DFT results

CsCl-type HgLa, (110) surface, 11.1 Å thick film / PBE / surface energy: 0.66 J/m2
Cu2Co (No. 139), (001) surface, 11.2 Å thick film / SevenNet-l3i5 (machine-learned potential) / surface energy: 1.31 J/m2